1. Pt₂HfS₆ (space group R3̄), freestanding sheet, number of layers: 1: r²SCAN+D3(BJ)-ATM electron band mass 0.94 m_0
2. FeAuSb4 (space group P21/c): HSE06 (remark: doubtful: it includes the strain energy of another functional's geometry) formation enthalpy 0.2 eV per atom
3. PtCoFe(100) surface (space group I4mm), 4.0-Å-thick slab: r2SCAN (remark: doubtful: it includes the strain energy of another functional's geometry) surface energy per unit area 2.1 J/m2
4. Al₃GaZn₄Y₂ (space group P4̄m2), mercury-for-gallium substitution, 1-in-4 replacement: PBEsol substitutional energy 0.3 eV
5. 3R-GaAgO₂, tungsten-for-gallium substitution, 1-in-7 replacement: PBEsol (remark: doubtful: the moment doesn't fit the electron count, so bands are partly filled on this k-mesh) cell spin magnetic moment 1.673 Bohr magnetons, highest spin moment of any atom 1.013 Bohr magnetons
6. TaRh3 (space group R-3m): HISS calculated E_gap 0.0 eV
7. Pt₁₄RhW (space group P4/mmm): PBEsol electronic DOS in a window of about ±0.4 eV centered on the Fermi energy 1.199 states/eV per atom
8. ScIn2Se4 (space group R-3m): HSE06+D3(BJ) electronic DOS in a window of about ±0.2 eV centered on the Fermi energy 0.432 states/eV per atom
9. BeLiAs(112̄0) surface (space group P6₃mc), 5.8-Å-thick slab: rev-vdW-DF2 IP 4.7 eV
10. IrTaGe (space group F4̄3m): r2SCAN formation enthalpy -0.7 eV per atom
11. AuCu2In4 (space group C2/m): PET-MAD-S 1.6 (machine-learned potential) lowest zone-centre optic mode frequency (negative when imaginary) 56.44 cm⁻¹
12. PtTaS₂Se₂ (space group Cm), freestanding sheet, N = 2 layers: r²SCAN+D3(BJ) ⟨dNN⟩ 2.440 Å, height difference Δz between the highest and lowest atoms 9.165 Å, average layer spacing d_avg 5.959 Å
13. HgCd₅SeTe₅ (space group P3m1), zinc-for-mercury substitution, 1-in-4 replacement: PBEsol substitutional energy -0.5 eV
14. IrTa₈(110) surface (space group I4/mmm), 13.7-Å-thick slab: HSE12s calculated E_gap 0.0 eV
15. 1T-PdTe₂, nitrogen-for-tellurium substitution, 1-in-18 replacement: SOGGA electronic DOS in a window of about ±0.4 eV centered on the Fermi energy 0.502 states/eV per atom
16. Ti₂Hf₃Se₉Te (space group P3m1), neutral hydrogen interstitial defect, 45-atom supercell, elemental reference states: PET-OMat-S (machine-learned potential) (remark: doubtful: it includes the strain energy of another functional's geometry) formation enthalpy 0.7 eV
17. HgCd₆MgTe₈ (space group P1), neutral vacant cadmium site (site 2 of 6), 32-atom supercell, elemental reference states: PET-OMAD-S (machine-learned potential) formation enthalpy 2.3 eV
18. Nb₂Ag₅ZnS₈ (space group C222), dopants on mutually distant sites: HSE06 calculated width of the largest electronic gap close to EF 1.296 eV, calculated energy gap between occupied and unoccupied states 0.789 eV, cell spin magnetic moment 2 Bohr magnetons, highest spin moment of any atom 0.293 Bohr magnetons, E(pair) − E(isolated defects) 0.019 eV
19. TiZrN₂(101̄0) surface (space group P3̄m1), 3.6-Å-thick slab: PET-MAD-S 1.6 (machine-learned potential) surface energy per unit area 2.9 J/m2
20. Au₂BaGeTe₄(010) surface (space group I222), 4.0-Å-thick slab: optPBE-vdW CBM depth below vacuum 4.1 eV
21. Ni₉W₄ (space group R3̄m): r2SCAN electronic DOS in a window of about ±0.4 eV centered on the Fermi energy 1.099 states/eV per atom
22. Pb₄GeSe₅ (space group I4): PBEsol formation enthalpy -0.5 eV per atom
23. Sn₂RuLa₅(010) surface (space group Pbam), 18.7-Å-thick slab: HSE12s electron work function 2.9 eV
24. Zn₈Ta(110) surface (space group I4/mmm), 11.6-Å-thick slab: HISS electron work function 4.3 eV